Simulation summary

We ran transition-state theory on r²SCAN+rVV10 on the reaction Si-O + HF → Si-F + H-O of one molecule with one Si-O bond in porous OSG (SiCOH) with CH3/Si = 2/3 (Si27C18O45H54 cell) (for one representative 1.62 Å Si–O bond, attacked Si coordinated by 3 O and 1 C, leaving O by 2 Si, Si–O–Si angle 139°) (remark: not checked against measurements; the glass is a bond-switching model; the highest of 2 saddles; rough, as the saddle's unstable mode wasn't resolved; no tunnelling or back reaction) and found that its log10 of the prefactor in s⁻¹ (including the zero-point term, 900 °C) is 11.7.